First-principles data

| Formula | Symmetry | System | Functional | Remark | Result |
|---|---|---|---|---|---|
| Au_Si in the vicinity of the Si4O5N2/Si(001) interface | - | distance from interface 1 into the Si: 3.4 Å | HISS | one site in one model; one charge is only metastable | energy of the -1/-2 charge transition level above the valence-band maximum of silicon 1.47 eV |
| Mo diffusion along the coincidence interface of Ru(0001) with O-terminated α-quartz SiO2(0001) | - | near-coincidence 13:4 cell, rotated through 13.9°, SiO2 layer under -0.9% and -0.9% in-plane strain | DFT (PBEsol) | the same calculation in r2SCAN missed its lab check; an idealized interface | relative energy of substitutional Mo, referenced to the most stable Mo state there 0.00 eV; energy of the Mo_Ru–V_Ru pair relative to the most stable Mo state there 0.58 eV |
| reactant complex of the gas-phase protolysis TaHCp2Cl2 + HCl → TaCp2Cl3 + H2 | - | S = 0 | ωB97X-D3(BJ) | - | entropy with respect to the infinitely separated reactants (298 K, 1 bar) -134.4 J/(mol K); net charge of the first reactant fragment from Hirshfeld population analysis 0.10 e |
| fluorinated monoclinic HfO2(-111), with 18.3 F per nm² | - | reaction Hf* + 4 F* + CH3COOH(g) → Hf vacancy + HfF3(CH3COO)(g) + HF(g) at a top Hf atom (originally bonded to 6 F; already out on the surface, 6.3 Å from its lattice site), in a rebuilt form of the surface, 1.31 nm² cell | r²SCAN+rVV10 | this method missed its lab check on which materials etch; the surface has many rebuilt forms, and lower ones may exist; the surface is metastable, as it has a lower form | total reaction energy per atom removed 2.65 eV |
| TiSi | Pnma, no. 62 | one I atom captured by the Si monovacancy, I with 7 Ti and 3 Si neighbors, including Si vacancy formation, chemical potentials from gaseous I2 for I and the pure element for Si | r²SCAN+rVV10 on rescaled r²SCAN geometries | not checked against measurements | energy of solution ΔE_sol (ZPE not included) 4.22 eV; zero-point-corrected dissolution energy (zero-point term from r²SCAN) 4.24 eV |
| amorphous In-Ga-Zn oxide (In:Ga:Zn = 1:2:1) | - | O atom (neighbours Ga at 1.83 Å (which has 5 O), Ga at 1.89 Å (5 O), In at 2.24 Å (6 O)), defect-free, quenched sample 8, 1 eV broadening, energy scale calibrated to ZnO's measured peak | LAK with a full core hole on r²SCAN geometries | not checked against measurements; a learned potential made the glass | peak absorption cross section at the oxygen K edge (1st peak out of 2) 0.91 Mb; σ_abs at O K-edge peak 2 of 2 1.04 Mb |
| fluorinated monoclinic HfO2(001), with 7.6 bridging F per nm² | - | surface Hf atom (bonded to 4 O and 2 F, and to As of the adsorbate; 1.0 Å below the adsorbate-free surface's top heavy atom) beside intact adsorbed AsH3, coverage 0.95 per nm² | PBEsol ΔSCF on r²SCAN+rVV10 geometries | its lab check passed, but had no case like this; one of several forms of this termination; the surface is metastable, as it has a lower form; less sure for a transition metal in a compound | ΔBE(Hf 4f7/2) vs. the substrate peak 0.03 eV |
| vitreous Ta3N5 | - | reaction Ta-N + H2 → Ta-H + H-N of one molecule with one Ta-N bond, for one 2.18 Å Ta–N linkage taken as typical, its attacked Ta having 6 bonds to N and its outgoing N bridging 3 Ta at 92° and 95° to the linkage, computed at the transition state | r²SCAN+rVV10 | a learned potential made the glass; the attacked bond doesn't fully break | net Bader charge of the tantalum atom under attack 2.53 e; leaving N Bader charge -1.45 e; AIM charge on the attacking hydrogen atom from the reactant molecule -0.38 e; net atomic charge of the transferred H from Bader analysis 0.25 e |
| O vacancy with 2 N in place of 2 O beside it near the interface of Al2O3 on cation-terminated In0.5Ga0.5As(001) | - | 0.1 Å inside In0.5Ga0.5As from interface 1, the cation-terminated top In0.5Ga0.5As (001) surface capped by Al2O3 | HSE06 hybrid DFT | one site in one model | net spin magnetic moment in charge state +1 1 Bohr magnetons; largest Hirshfeld-projected spin on any one atom, an N atom, charge state +1 0.66 Bohr magnetons |
| α-AlF3(01-12) at its sixfold site | - | reaction Al(SCH3)2* + F* + CH3SH(g) → Al(SCH3)3* + HF(g) at a top Al atom (originally bonded to 6 F), 1.92 nm² cell | RPBE//r²SCAN+rVV10 | not checked against measurements; a state may be metastable | reaction energy for uptake of the ligand 1.81 eV |
| N_O centre near the interface of Al2O3-capped GaN(0001) | - | 1.1 Å into the amorphous Al2O3 from interface 2, the N face, (000-1), of GaN against Al2O3, at a site bonded to 3 Al, Fermi level at the VBM of GaN, against N2 molecules and O2 molecules | HSE06 hybrid DFT | one site in one model; not checked against measurements | formation energy (q = +1) 4.18 eV; formation energy (q = 0) 4.80 eV; formation energy (q = -1) 6.72 eV |
| reaction Cu(P(CH3)3)(acac)* → Cu(CH3C(O)CHC(CH2)O)(P(CH3)3)* + H* on Al/Cu-terminated θ-CuAl2(101) | - | acac: acetylacetonate | rev-vdW-DF2 | this method puts whole depositions too far uphill | reaction energy with each species adsorbed separately -0.18 eV |